First-principles data

transition-state theory on rev-vdW-DF2//r²SCAN+rVV10 run on β-Si₃N₄(0001) surface with OH and NH densities of 6.0 and 6.0 nm⁻², respectively, reaction O-H* + HfCp2Cl2 → O-Hf(C5H5)2Cl* + HCl (HfCp2Cl2 = dichlorobis(cyclopentadienyl)hafnium), 1.50 nm² slab cell, gas phase at 10 Pa (remark: not checked against measurements; the slab has a lower form) finished: Arrhenius activation energy of desorption of the gaseous product (250 °C) = 0.27 eV, log10 of the rate constant of desorption of the gaseous product in s⁻¹ (250 °C) = 12.5
transition-state theory on optB88-vdW//r²SCAN+rVV10 run on amorphous TiO₂ with 4.1 OH/nm², reaction O-H* + Ru(EtCp)2 → O-Ru(EtCp)* + EtCpH (Ru(EtCp)2 = bis(ethylcyclopentadienyl)ruthenium) at a full inhibitor layer of bis(dimethylamino)dimethylsilane (bound by SiMe2(NMe2)2 + H* → SiC4H12N* + C2H7N; 2.0 per nm²), less one molecule per cell,, 1.46 nm² slab cell, gas phase at 10 Pa (remark: not checked against measurements; one patch of a glass that a learned potential made; with estimated vibrations) finished: Arrhenius activation energy of desorption of the gaseous product (250 °C) = 1.53 eV, log10 of the rate constant of desorption of the gaseous product in s⁻¹ (250 °C) = 3.5
transition-state theory on ωB97M-V//r²SCAN+rVV10 run on amorphous SiO₂ with 4.1 OH/nm², reaction O-H* + MoCp2H2 → O-MoH(C5H5)2* + H2 (MoCp2H2 = bis(cyclopentadienyl)dihydridomolybdenum) at a full inhibitor layer of bis(dimethylamino)dimethylsilane (bound by SiMe2(NMe2)2 + H* → SiC4H12N* + C2H7N; 2.1 per nm²), 1.45 nm² slab cell, gas phase at 10 Pa (remark: not checked against measurements; one patch of a glass that a learned potential made; the separated products may be too high; the slab has a lower form; with estimated vibrations) finished: Arrhenius activation energy of desorption of the gaseous product (250 °C) = 0.16 eV, log10 of the rate constant of desorption of the gaseous product in s⁻¹ (250 °C) = 10.8
transition-state theory on ωB97M-V//r²SCAN+rVV10 run on amorphous HfO₂ with 6.7 OH/nm², reaction OH* + CF3COOH → O2CCF3* + H2O, 1.19 nm² slab cell, gas phase at 10 Pa (remark: not checked against measurements; an upper limit; one patch of a glass that a learned potential made; with estimated vibrations) finished: Arrhenius activation energy of desorption of the gaseous product (250 °C) = 0.60 eV, log10 of the rate constant of desorption of the gaseous product in s⁻¹ (250 °C) = 10.0
transition-state theory on optB88-vdW//r²SCAN+rVV10 run on amorphous Al₂O₃ with 7.2 OH/nm², reaction O-H* + HfCp2Cl2 → O-Hf(C5H5)2Cl* + HCl (HfCp2Cl2 = dichlorobis(cyclopentadienyl)hafnium), 1.11 nm² slab cell, gas phase at 10 Pa (remark: not checked against measurements; one patch of a glass that a learned potential made; the slab has a lower form; with estimated vibrations) finished: Arrhenius activation energy of desorption of the gaseous product (250 °C) = 0.22 eV, log10 of the rate constant of desorption of the gaseous product in s⁻¹ (250 °C) = 12.5
transition-state theory on optB88-vdW//r²SCAN+rVV10 run on amorphous Ta₂O₅ with 4.7 OH/nm², reaction C4H12NOSi* + H2 → C4H13NOSi + H* at a full inhibitor layer of bis(dimethylamino)dimethylsilane (bound by SiMe2(NMe2)2 + H* → SiC4H12N* + C2H7N; 3.1 per nm²), 1.27 nm² slab cell, gas phase at 10 Pa (remark: r2SCAN+rVV10 missed its lab check on layers' densities and losses; one patch of a glass that a learned potential made; the slab has a lower form; with estimated vibrations) finished: Arrhenius activation energy of desorption of the gaseous product (250 °C) = 1.03 eV, log10 of the rate constant of desorption of the gaseous product in s⁻¹ (250 °C) = 9.6
transition-state theory on r²SCAN+rVV10 run on pristine Cu(111), reaction [C2H5O]* + Hf(MeCp)2Me(OMe) → Me* + [C2H5O]Hf(MeCp)2(OMe) (Hf(MeCp)2Me(OMe) = methoxo(methyl)bis(methylcyclopentadienyl)hafnium) at a full inhibitor layer of ethanol (bound by EtOH → C2H5O* + ½ H2; 4.7 per nm²), 1.48 nm² slab cell, gas phase at 10 Pa (remark: not checked against measurements; the separated products may be too high; with estimated vibrations) finished: Arrhenius activation energy of desorption of the gaseous product (250 °C) = 0.89 eV, log10 of the prefactor of desorption of the gaseous product in s⁻¹ (250 °C) = 18.9, log10 of the rate constant of desorption of the gaseous product in s⁻¹ (250 °C) = 10.3